Computed values

P63/mmc LiNbO2(0001) on Pnma P2O5(100) by r2SCAN+rVV10 with HSE06 band edges → VBM of LiNbO$_{2}$ relative to P$_{2}$O$_{5}$ 7.40 eV, CBM of LiNbO$_{2}$ relative to P$_{2}$O$_{5}$ 2.15 eV
Nd$_{2}$S$_{3}$(100) [Pnma] on a Na$_{2}$O(110) [Fm$\bar{3}$m] substrate by r2SCAN+rVV10 with HSE06 band edges (remark: 4f levels left out) → VBM of Nd$_{2}$S$_{3}$ relative to Na$_{2}$O 0.944 eV, CBM of Nd$_{2}$S$_{3}$ relative to Na$_{2}$O -1.22 eV